Calculated properties

## monoclinic Pb6S2Te3Se (space group Cm)
PBEsol results
transverse wave speed c_T in a polycrystalline solid: 1.858 km s⁻¹
θ_D^el: 198.3 K